## surface-hydroxylated m-HfO2(-111) (2.3 OH_t and 2.3 OH_br per nm²), O atom (in C7H12NOZr; bonded to H and Zr, and to Hf of the surface) of the adsorbed product of the step O-Zr(C5H5)(NMe2)2* + H2O → O-Zr(C5H5)(NMe2)(OH)* + HNMe2 (earlier: ZrCp(NMe2)3 binds at O-H and loses NMe2 as HNMe2), coverage = 0.76/nm2
r²SCAN+rVV10 results
remark: the product may have lower forms
bond length O-H: 0.96 Å
bond length O-Zr: 2.13 Å
bond length O-Hf (to the surface): 2.16 Å
height above the adsorbate-free surface's top heavy atom: 0.5 Å

## bixbyite indium(III) oxide, Cd_In, charge 0, spin 1/2, on the In site with 6 O at a mean 2.19 Å, about C2 symmetry, nucleus: In with 6 O at 2.17 to 2.19 Å, 2.19 Å from the atom with the most spin, mean of 2 alike
PBEsol on HSE06 geometries results
remark: the isotropic part lacks core polarization
isotropic ¹¹⁵In hyperfine coupling a: -48.8 MHz
axial ¹¹⁵In hyperfine coupling b (A∥ = a + 2b): 1.52 MHz

## freestanding ZrO2 membrane with (101) faces and 8 cation layers, derived from the polar oIII polymorph (Pca2_1), polar c axis, 1 O replaced by N on the positive surface and 1 by F on the negative surface per 37 Å² cell
PBEsol on r²SCAN+rVV10 geometries results
remark: not checked against measurements; the bare film is only metastable
energy change from the bare film (per pair of charges put on the faces, taking up HF and NH3 and giving off H2O, negative if favorable): -0.531 eV

## gallium arsenide (GaAs), Mn_Ga, charge 0, spin 2, about C3v symmetry, nucleus: Ga with 4 As at 2.43 to 2.46 Å, 4.04 Å from the atom with the most spin, mean of 6 alike
r²SCAN on HSE06 geometries results
remark: the isotropic part lacks core polarization; in a test radical the isotropic part was over 25% off the all-electron value
isotropic ⁶⁹Ga hyperfine coupling a: 20.4 MHz
axial ⁶⁹Ga hyperfine coupling b (A∥ = a + 2b): 0.90 MHz

## HfSiO4 (amorphous), reaction Si-O + CH3OH → Si-OCH3 + H-O of one molecule with one Si-O bond, representative scissile bond of 1.62 Å, attacked Si center 4-fold coordinated by O, departing O 2-fold by Si with a bond angle of 133°
r²SCAN+rVV10 results
remark: a learned potential made the glass
zero-point correction to the energy of the molecule beside the bond before it reacts (relative to the free gas and the empty glass): 0.17 eV
zero-point correction to the transition-state energy (relative to the free gas and the empty glass): 0.03 eV

## a-Ga2O3, Ga atom (bonded to 5 O; 1.62 Å from the defect) at an O vacancy (charge +2; the missing O was bonded to 3 Ga; nearest metals Ga at 1.6 Å, Ga at 2.1 Å, Ga at 2.2 Å, Ga at 3.1 Å and Ga at 3.3 Å)
HSE06 on r²SCAN geometries results
remark: such values missed their lab check; a learned potential made the glass; includes a lasting rearrangement of the glass
quadrupole coupling C_Q of ⁷¹Ga: 20.7 MHz

## gas-phase ligand exchange Ta((CH3)3CN)(N(CH3)2)3 + BH3 → TaH((CH3)3CN)(N(CH3)2)2 + BH2N(CH3)2
PBE0-D3(BJ)//ωB97X-D3(BJ) results
remark: not checked against measurements
transition-state enthalpy at 298 K (relative to the separated reactants, singlet path, step 2 of 2): -87.6 kJ/mol

## reaction Ru(cymene)(tmm)* + O* → Ru(cyclo[C(C(CH3)2)CHCHC(CH3)CHCH])(tmm)* + OH* on Ru(0001) precovered with 5.0 O per nm², 1.59 nm² cell, cymene: p-cymene, tmm: trimethylenemethane
harmonic transition-state theory on rev-vdW-DF2 results
remark: this method missed its lab check on clean surfaces' barriers; may be too fast, as any rise to the separated fragments isn't counted
log10 of the forward rate constant in s⁻¹ (200 °C, per site at unit coverages): -0.3
log10 of the forward rate constant in s⁻¹ (300 °C, per site at unit coverages): 2.3
log10 of the forward rate constant in s⁻¹ (400 °C, per site at unit coverages): 4.2

## the reaction Al(CH3)2Cl2* → Al(CH3)2Cl* + Cl* on Al-terminated Ni2Al3(10-11)
rev-vdW-DF2 results
remark: this method puts whole depositions too far uphill
reaction energy (each species adsorbed separately): -0.33 eV

## SiICH2CHCH2* → SiCH2CHCH2* + I* on Co/Si-terminated CoSi2(110)
harmonic transition-state theory on optB88-vdW//rev-vdW-DF2 results
remark: the same calculation in rev-vdW-DF2 missed its lab check on barriers
log10 of the backward rate constant in s⁻¹ (300 °C, per site at unit coverages): 7.4

## single Na adatom on F-terminated Si(111) (one F per surface Si atom)
PBEsol results
remark: the same calculation in r2SCAN+rVV10 missed its lab check on barriers; an idealized termination
hopping diffusion barrier in the easiest direction: 0.185 eV

## V_C near the interface of SiO2 on the polar faces of 4H-SiC, model 3, SiO2 on C-face 4H-SiC(000-1), interface 2, 5.8 Å deep in the 4H-SiC, site with 4 Si neighbours
HISS results
remark: one site in one model; the same calculation in HSE06 missed its lab check
effective correlation energy U (charge +1): 0.12 eV
effective correlation energy U (charge 0): 1.34 eV
effective correlation energy U (charge -1): -0.08 eV